Calculated properties

Pb5SSe2Te2 (R-3m), R-3m order with 43% unlike pairs; DFT (PBEsol); energy relative to the R-3m order with 29% unlike pairs: 0.025 meV/atom